First-principles data

| formula | system | functional | remark | result |
|---|---|---|---|---|
| Cu at the Al Σ3 (111)[1$\bar{1}$0] symmetric tilt GB (fcc) | substituting for Al on the boundary plane, one solute atom per 0.83 nm² | r²SCAN | this method missed its lab check | E$_{seg}$ relative to a substitutional site in bulk Al (negative if bound) 0.01 eV |
| Ti at the coincidence interface of Al(111) with Ti-terminated TiN(111) | one solute atom per 0.90 nm², matched at 13:12 surface cells, rotated by 16.1°, TiN strained by -1.7% and -1.7% | RPBE | not checked against measurements; an idealized interface, with no sites tried inside the TiN; may depend on the cell's size | segregation energy at the preferred site with respect to the substitutional position in bulk Al (negative = exothermic) -0.19 eV |
| Cu at the coincidence interface of Al(111) with Al2-terminated α-Al2O3(0001) | most stable interstitial site, one solute atom per 0.83 nm², matched at 3:1 surface cells, rotated by 30°, Al2O3 strained by 2.8% and 2.8% | r²SCAN | not checked against measurements; an idealized interface, with no sites tried inside the Al2O3; the interface's composition is only metastable | E$_{seg}$ relative to a substitutional site in bulk Al (negative if bound) 1.21 eV |